formula & symmetry & system & method & remark & result & experiment \\
\hline
ordered V₃As₀.₇₅P₀.₂₅ & Fm3̄ & - & r2SCAN & - & cell volume per atom 12.8 Å³ per atom & - \\
Cu₅Pt₃ & P4/mmm & - & PBEsol & - & cell volume per atom 12.8 Å³ per atom & - \\
HfAu₅ & Cmmm & - & PBEsol & - & K_0 168 GPa & - \\
TaWCo₆ & Pmm2 & -2% biaxial strain in the (001) plane & r2SCAN & - & density of states within about 0.2 eV of the Fermi energy 0.686 states/eV per atom; electron spin polarization in an energy window around E_F -31.21 %; maximum local spin moment 0.966 μ_B & - \\
InBPSb & P3m1 & - & BEEF-vdW & - & Voigt–Reuss–Hill shear modulus 43.87 GPa; VRH Young's modulus 108.0 GPa; elastic tensor component C11 130.1 GPa; elastic tensor component C12 36.02 GPa; elastic tensor component C13 22.75 GPa & - \\
Ir4B & R-3m & on the lattice of Pt4B & PBEsol & - & density of states within about 0.2 eV of the Fermi energy 0.976 states/eV per atom & - \\
LaAlCl₆ & C2 & on the lattice of YAlCl6 & HSE06+D3 & - & theoretical lowest direct band-gap energy E_dir 5.926 eV & - \\
CrNi₆Bi & P4/mmm & - & r2SCAN & - & density 10.24 g/cm3; nearest-neighbor distance averaged over all atoms 2.520 Å; unit cell dimension a 3.695 Å; c-axis lattice parameter 7.280 Å; average nearest-neighbor distance at the 12-coordinate Bi site 2.672 Å & - \\
BaYSi₄ & P6/mmm & - & PBEsol & - & formation enthalpy -0.53 eV/atom & - \\
InF3 & R-3c & on the lattice of IrF3 & PBEsol & without LO-TO splitting & maximum zone-center phonon frequency (no LO-TO splitting) 597 cm-1 & - \\
MnTi₂S₄ & C2/m & at 2 GPa & PBEsol & - & density of states within about 0.2 eV of the Fermi energy 0.639 states/eV per atom; electron spin polarization in an energy window around E_F -45.26 %; maximum local spin moment 2.631 μ_B & - \\
stannite Cu₂CoGeSe₄ & - & - & SOGGA & not the ground state & density of states within about 0.2 eV of the Fermi energy 0.560 states/eV per atom; electron spin polarization in an energy window around E_F -41.86 %; maximum local spin moment 1.729 μ_B & - \\
chalcopyrite CuBSe₂ & I4̄2d & - & AM05 & - & electron band mass 0.42 m0 & - \\
Ti₂RuSi₂ & P4/mbm & - & PET-OMAD-S (machine-learned potential) & - & formation enthalpy -0.84 eV/atom & - \\
WCo₄Cu & F4̄3m & - & EAM (force field) & without LO-TO splitting & maximum zone-center phonon frequency (no LO-TO splitting) 461 cm-1 & - \\
platinum(II) oxide (PtO) & P4₂/m & - & SCAN & - & density of states within about 0.4 eV of the Fermi energy 0.350 states/eV per atom & - \\
Ag₂CdCu₃Ga₂S₈ & P1 & at 8 GPa & r2SCAN & - & unit cell dimension a 6.260 Å; unit-cell edge length b 6.223 Å; c-axis lattice parameter 7.585 Å; density 5.140 g/cm3; nearest-neighbor distance averaged over all atoms 2.245 Å; average nearest-neighbor distance at the 4-coordinate Cu site 2.208 Å & - \\
In₃NP₂ & P3m1 & - & SevenNet-l3i5 (machine-learned potential) & - & cell volume per atom 22.3 Å³ per atom & - \\
fluorite-type SiO2 & Fm-3m & - & rSCAN & doubtful: it includes the strain energy of another functional's geometry & formation enthalpy -1.64 eV/atom & SiO2 (phase not stated): formation enthalpy -911 kJ/mol, or -3.15 eV/atom \\
CeNiMg & P6̄2m & - & HSE06 & - & formation enthalpy -0.21 eV/atom & - \\
Ru₃Co₃Ni & I4mm & - & HSE06 & doubtful: the run may have ended in a false, metastable or unconverged electronic or spin state & density of states within about 0.2 eV of the Fermi energy 0.420 states/eV per atom; electron spin polarization in an energy window around E_F -26.57 %; maximum local spin moment 2.177 μ_B & - \\
Al6N4PAs & P3m1 & on the lattice of Ga6N4PAs & SevenNet-0 (machine-learned potential) & doubtful: it relaxed to a cell whose proportions differ from the given one's by over 8% & Voigt–Reuss–Hill shear modulus 45.20 GPa; VRH Young's modulus 114.5 GPa; elastic tensor component C11 131.8 GPa; elastic tensor component C12 34.39 GPa; elastic tensor component C13 61.47 GPa; elastic tensor component C33 179.9 GPa & - \\
Mg4Zn4S7Se & P3m1 & - & HSE06 & - & theoretical band gap 3.13 eV & - \\
ZnBi₂ & P3̄m1 & +3.6% shear strain between [1-100] and [0001] & TPSS & - & mean Fermi speed 7.160 10⁵ m/s & - \\